Crystal & Space group & Functional & Formation enthalpy [eV atom⁻¹] \\
\hline
IrFeBi$_2$O$_8$ & Cmmm, no. 65 & r2SCAN & -1.1 \\